First-principles data

BaCaTi2O6 (P4/mmm) / AM05 (remark: doubtful) / mh* (harmonic average over directions): 1.203 m_0
tetragonal KYSn2O6 (P4/mmm, no. 123) / DFT (PBE) / mh* (harmonic average over directions): 1.701 m_0